At the r2SCAN+U level, Ni9O8F2 (C2/m, No. 12) (remark: the magnetic order is undecided) shows a net spin moment of 0.00 μ_B/atom.

According to GGA-PBE, Lu2RhAl2 (Immm) has a net spin moment of 0.00 μ_B/atom.